Computed values

Compound	Symmetry	Case	Method	Remark	Result	observed
Fe3Co4	I4/mmm	(112) surface	r²SCAN	-	surface formation energy 2.88 J m-2	-
indium tungsten oxide (InWO3)	No. 221	-	r²SCAN	-	ΔH_f -1.67 eV atom⁻¹	-
yttrium niobium oxide (YNbO4)	No. 141	-	r²SCAN	-	bulk modulus 136 GPa	-
barium hafnium niobium telluride (Ba2HfNbTe6)	No. 8	-	r²SCAN	-	ΔH_f -1.25 eV atom⁻¹	-
NaSr2LaFe2Os2O12	No. 123	-	r2SCAN+U	-	modulus of rigidity 93 GPa; Young's modulus 239 GPa	-
aluminum titanium oxide (Al4TiO8)	No. 166	(10-11) surface plane	r²SCAN	-	IP 6.43 eV	-
copper scandium oxide (CuSc3O6)	No. 146	-	r²SCAN	the magnetic order is undecided	largest atom-resolved magnetic moment 1.02 Bohr magnetons; spontaneous magnetization 0.21 T; FM stabilisation energy against the most favourable competing order 0.0 meV per magnetic atom	-
Cu5FeAl2Cr2O10	No. 12	-	r2SCAN+U	the magnetic order is undecided	largest atom-resolved magnetic moment 3.97 Bohr magnetons; spontaneous magnetization 0.05 T; FM stabilisation energy against the most favourable competing order -17 meV per magnetic atom	-
niobium bismuth antimonide (Nb6BiSb)	No. 210	(111) surface plane	r²SCAN	-	surface formation energy 1.89 J m-2	-
nickel phosphide (Ni3P2)	No. 164	spin-unpolarized	r2SCAN+rVV10	-	calculated band gap 0.00 eV	-
Mn11Si9N20	No. 82	-	r²SCAN	-	net spin moment 0.07 μB per atom	-
Fe2Pd3CuAl6	P4/mmm	double counting: fixed, bands: pbesol, kelvin: 600	PBEsol+DMFT at 600 K with a fixed double counting, paramagnetic	-	DMFT spectral gap in the paramagnetic state 0.0 eV; ratio of the DMFT effective mass to the band mass 1.26; γ_DMFT per f.u. 13.4 mJ/(mol K²); maximum persistent local magnetic moment along one axis in the paramagnetic state (DMFT) 0.29 Bohr magnetons; max. local √⟨m_z²⟩ (DMFT) 1.65 Bohr magnetons	-
Fe2P3O10Cl	No. 5	-	r²SCAN	-	net spin moment 0.00 μB per atom	-
zirconium tungsten molybdenum oxide (ZrWMoO7)	No. 12	-	r2SCAN+rVV10	the magnetic order is undecided	largest atom-resolved magnetic moment 0.93 Bohr magnetons; spontaneous magnetization 0.00 T	-
Cs5Ge2TeS6	P-1	(11-1) surface	r²SCAN	-	surface formation energy 0.13 J m-2	-
low quartz (SiO2)	-	-	r²SCAN	-	calculated density 2.64 g/cc; energy relative to competing phases -429 meV per atom; E_coh per atom 6.44 eV atom⁻¹	density = 2.648 g/cm³ (α-quartz, calculated from cell), cohesive energy = 6.41 eV per atom (α-quartz)